First-principles data

According to r²SCAN+DMFT on the frontier bands at 600 K, paramagnetic, HfV2O6 (Pbcn) (bands: r2scan, kelvin: 600) has a PM-phase gap of the frontier-band model within DMFT of 1.52 eV and a long-lived local moment from DMFT on the frontier bands of 1 Bohr magnetons.
At the r²SCAN+DMFT on the frontier bands at 600 K, paramagnetic level, perovskite O3SmV (remark: 4f levels left out; 4f moments left out) shows a PM-phase gap of the frontier-band model within DMFT of 1.75 eV and a long-lived local moment from DMFT on the frontier bands of 2 Bohr magnetons.
At the r²SCAN+DMFT on the frontier bands at 600 K, paramagnetic level, Cs2VP4O13 (I4mm) shows a PM-phase gap of the frontier-band model within DMFT of 6.87 eV and a long-lived local moment from DMFT on the frontier bands of 1 Bohr magnetons.